| crystal | space group | case | theory | remark | result |
|---|---|---|---|---|---|
| slab model of the orthorhombic Pca21 HfO2 (010) surface (free-standing, 6 cation layers) | - | P ∥ c, 2 H2O(ads) per face, 26 Å² cell | HSE06 on r²SCAN+rVV10 geometries | the same calculation in r2SCAN+rVV10 missed its lab check | γ_surf (mean of both faces, relative to the crystal and free H2O at 0 K) -0.07 J m-2; binding energy per adsorbed H2O relative to the pristine film (negative for favorable binding) -1.642 eV |
| sinoite (Si2N2O) | - | oxygen divacancy (Va_O–Va_O), charge 0, atom: Si with 3 N at 1.75 to 1.76 Å, 1.4 Å from the defect | PBEsol ΔSCF on r²SCAN geometries | such values missed their lab check; the frozen core may make Si's shifts 10 to 20% too large | Si 2p core-level binding energy shift from the defect-free crystal -0.45 eV |
| a-SiO2 | - | one HCl molecule, at one cell's limiting aperture, a ring window of 8 Si and 8 O atoms, centered 2.03 Å from the closest atom of the undeformed glass, nearest contact H–O 1.91 Å | PBE0-D3(BJ) on r²SCAN+rVV10 geometries | not checked against measurements; a learned potential made the glass | permeation energy barrier ΔE_perm (top of the easiest pathway through the glass, with the free gas as zero) 1.22 eV; migration energy Em (deepest site to the peak of the lowest-barrier path across the glass) 1.67 eV |
| single ruthenium adatom on W(110) whose surface layer is a quarter Ga | - | - | r²SCAN+rVV10 | not checked against measurements; the added element's arrangement is assumed | lowest-barrier direction's hop activation energy 1.193 eV; activation barrier for atomic exchange between the adatom and the surface layer 0.946 eV |
| the gas-phase ion-pair formation e⁻ + B(iPr)Cl2 → BCl2⁻ + iPr⁺ + e⁻ | - | - | ωB97M-V//ωB97X-D3(BJ) | not checked against measurements | Eth (thermochemical, 0 K) 10.10 eV |
| cyclo[C(C(C)(CH3))CHCHC(CH3)CHCH](ads) + O(ads) → cyclo[C(C(C)(CH3))CHCHC(CH2)CHCH](ads) + OH(ads) on Ru(0001) | - | - | optB88-vdW//rev-vdW-DF2 | the same calculation in rev-vdW-DF2 missed its lab check | Ea relative to separately adsorbed reactants 1.67 eV |
| Cr(CO)6 adsorbed on bare Cu(111) | - | coverage 1.14 per nm², reacted: split into CrC5O5 (on Cu) and CO (on Cu), 1 Cr-C bond opened | r²SCAN+rVV10 | this method missed its lab check; other products may be lower | reactive adsorption energy from the gas (negative if exothermic) -1.46 eV |
| Ba-doped polar orthorhombic HfO2 (Pca2₁) with Ba on 6.25% of cation sites and charge-compensating vacancies on 3.12% of O sites | - | zero stress, single Hf30Ba2O62 SQS, lowest-energy unconstrained switching path found, 32 f.u. reversed | DFT-PBEsol | not checked against measurements | ΔEsw (switching barrier) 25.0 meV per formula unit |
| nitrogen substituting for oxygen in amorphous InGaZnO4 generated with a cooling rate of 3 K/ps | - | original local environment of the O site: 1 Zn at 1.96 Å, 1 Ga at 2.02 Å, 2 In at 2.19 and 2.26 Å | DFT-r2SCAN | a learned potential made the glass; not checked against measurements, and a related check on crystals missed; one site in one model | transition level ε(+/-) measured from the VBM 0.62 eV |
| single Ir adatom on Ir(111) with 25% of the surface-layer atoms replaced by Ni | - | - | transition-state theory on RPBE with PBEsol's prefactor | not checked against measurements; the added element's arrangement is assumed; the prefactor is assumed, and may be tenfold off | surface exchange rate per path for the adatom at 25 °C 3.4e-11 s⁻¹; surface exchange rate per path for the adatom at 100 °C 1.4e-06 s⁻¹; surface exchange rate per path for the adatom at 250 °C 0.25 s⁻¹; surface exchange rate per path for the adatom at 400 °C 200 s⁻¹ |
| C | Fd-3m | substitutional antimony (Sb_C), neutral charge state with 1 unpaired electron | PBEsol (partly with r²SCAN force constants) + T-matrix and Boltzmann transport | the same calculation in r2SCAN missed its lab check; leaves out scattering by the defect's spin or reorientation; rough, as its electronic state depends on the k-points; the force constants are rough; sensitive to a small gap between the defect's levels | defect concentration nd that lowers κL by 10% at 300 K 1e+18 cm⁻³; defect concentration nd that lowers κL by 50% at 300 K 1.7e+19 cm⁻³ |
| unmodified cobalt (0001) | - | ordered monolayer of the phosphonic acid C6H7O3P (R-PO(OH)2 → RPO3* + H2, R = phenyl), grafting density 4.76 molecules/nm², 2 per simulation cell | rev-vdW-DF2 | this kind of calculation missed its lab check; such changes were mostly too negative | work function change upon coating -1.94 eV |